Calculated properties

With transition-state theory on optB88-vdW//r2SCAN+rVV10, we obtain for the reaction O-H* + HfCpCl3 → O-HfCl3* + CpH (HfCpCl3 = trichloro(cyclopentadienyl)hafnium) at a full inhibitor layer of bis(dimethylamino)dimethylsilane (bound by SiMe2(NMe2)2 + H* → SiC4H12N* + C2H7N; 2.1 per nm²), less one molecule per cell, on amorphous SiO₂ with 4.1 OH/nm² (A = 1.45 nm², P = 10 Pa) (remark: not checked against measurements; one patch of a glass that a learned potential made; the reference layer relaxed to a lower form; the slab has a lower form; with estimated vibrations) a log10 of the net rate per site in s⁻¹ at 150 °C, ignoring competing reactions of -9.1, a log10 of the net rate per site in s⁻¹ at 250 °C, ignoring competing reactions of -7.9 and a log10 of the net rate per site in s⁻¹ at 350 °C, ignoring competing reactions of -7.0.